Simulation summary

## Ga2Al2Sb3As (P3m1)
r²SCAN results
remark: doubtful: it includes the strain energy of another functional's geometry
mixing energy relative to GaAlSb2 and GaAlAs2 in the P3m1 structure: 20.19 meV atom⁻¹

## GaAlSbAs (P3m1)
PET-MAD-S 1.6 (machine-learned potential) results
remark: doubtful: the cell and its end members may not have kept one structure
mixing energy relative to GaAlSb2 and GaAlAs2 in the P3m1 structure: 12.42 meV atom⁻¹